Simulation summary

crystal	system	method	remark	length of the shortest silicon–silicon bond [Å]	maximum Si–Si bond length [Å]	Si–C bond length to the adsorbate [Å]
bare silicon (111) in the adatom and rest-atom (2×2) reconstruction	surface Si atom (bonded to 3 Si, and to C of the adsorbate; 1.1 Å below the adsorbate-free surface's top heavy atom) beside reacted AlMe3 (split into C2H6Al (on Si) and CH3 (on Si)), surface coverage 0.65 nm⁻²	r²SCAN+rVV10	the real surface's full reconstruction is left out; other products may be lower	2.37	2.39	1.89